DFT results

Within HSE06 on r2SCAN+rVV10 geometries, gallium-doped Al0.75Sc0.25N, rocksalt phase, doping level 16.7% of cation sites (zero stress, one Al28Sc12Ga8N48 special quasirandom structure (SQS)) (remark: the same calculation in r2SCAN+rVV10 missed its lab check) is found to have an energy relative to the wurtzite-type (B4) structure of 256.3 meV per formula unit. (Ca, Si)-codoped GaN in the rocksalt structure (8.33% and 8.33% of cation sites, respectively) (zero stress, one Ga40Ca4Si4N48 special quasirandom structure (SQS)) was studied in LDA (remark: the same calculation in r2SCAN+rVV10 missed its lab check), where its energy relative to the wurtzite-type (B4) structure equals 671.7 meV per formula unit. Within PBEsol, gadolinium-doped Al0.67Sc0.33N, rocksalt phase, doping level 8.33% of cation sites (zero stress, one Al28Sc16Gd4N48 special quasirandom structure (SQS)) (remark: the same calculation in r2SCAN+rVV10 missed its lab check) is found to have an energy relative to the wurtzite-type (B4) structure of 86.2 meV per formula unit. Within LDA, zinc blende Zn0.67Mg0.33O with Y on 4.17% of the cation sites and compensating vacancies on 2.08% of the cation sites (stress-free, one quasi-random Zn29Mg16Y2O48 cell) (remark: not checked against measurements) is found to have an energy relative to the wurtzite-type (B4) structure of 39.7 meV per formula unit. Within r2SCAN+rVV10, zb-GaN:Sr,Ti with Sr on 8.33% and Ti on 8.33% of cation sites (zero stress, one Ga40Sr4Ti4N48 special quasirandom structure (SQS)) (remark: not checked against measurements) is found to have an energy relative to the wurtzite-type (B4) structure of 16.8 meV per formula unit. zinc blende AlN with Er on 50% of the cation sites (stress-free, one quasi-random Al24Er24N48 cell) was studied in PBEsol (remark: not checked against measurements), where its energy relative to the wurtzite-type (B4) structure equals 145.4 meV per formula unit. (Ca, Hf)-codoped Al0.67Sc0.33N in the rocksalt structure (2.08% and 2.08% of cation sites, respectively) (zero stress, one Al30Sc16HfCaN48 special quasirandom structure (SQS)) was studied in PBEsol (remark: the same calculation in r2SCAN+rVV10 missed its lab check), where its energy relative to the wurtzite-type (B4) structure equals 34.7 meV per formula unit. erbium-doped AlN, rocksalt phase, doping level 25% of cation sites (zero stress, one Al36Er12N48 special quasirandom structure (SQS)) was studied in HSE06 on r2SCAN+rVV10 geometries (remark: the same calculation in r2SCAN+rVV10 missed its lab check), where its energy relative to the wurtzite-type (B4) structure equals 350.5 meV per formula unit. Within LDA, zinc blende AlN with Cr on 25% of the cation sites (stress-free, one quasi-random Al36Cr12N48 cell) (remark: not checked against measurements; a structure has almost no gap, so the k-mesh may be too coarse; an electronic state is unsure) is found to have an energy relative to the wurtzite-type (B4) structure of -20.5 meV per formula unit. Within r2SCAN+rVV10, hexagonal AlN (layered, basal planes fixed flat) with site occupancies of 4.17% Ti (cation) and 4.17% C (anion) (zero stress, one Al46Ti2C2N46 special quasirandom structure (SQS)) (remark: not checked against measurements) is found to have an energy relative to the wurtzite-type (B4) structure of 194.2 meV per formula unit. rock salt Al0.83Sc0.17N with Lu on 2.08% of the cation sites (stress-free, one quasi-random Al39Sc8LuN48 cell) was studied in LDA (remark: the same calculation in r2SCAN+rVV10 missed its lab check), where its energy relative to the wurtzite-type (B4) structure equals 107.4 meV per formula unit. Al0.67Sc0.33N in the zinc blende structure with zinc occupying 18.8% of the cation sites and compensating vacancies at 6.25% of the nitrogen sites (zero stress, one Al23Sc16Zn9N45 special quasirandom structure (SQS)) was studied in HSE06 on r2SCAN+rVV10 geometries (remark: not checked against measurements), where its energy relative to the wurtzite-type (B4) structure equals 128.9 meV per formula unit.